tetragonal Fe₅Ir₄ in I4/mmm, no. 139, under +3.6% shear between [110] and [001] | DFT (LDA) (remark: not the ground state) | theoretical E_gap 0.00 eV
monoclinic Nb₂Re₂S₇Te in Pm, no. 6, uniaxial strain ε = +0.5% along [010] | HSE06+D3 | V/N 19.1 Å^3/atom
monoclinic HfTaW₂O₈ in C2/m, no. 12, keeping the HfTaTi₂O₈ lattice | MGGAC | theoretical E_gap 0.00 eV
orthorhombic Al₄CO₄ in Cmc2₁, no. 36 | DFT (LDA) (remark: doubtful) | hole effective mass (harmonic mean over directions) 5.378 mₑ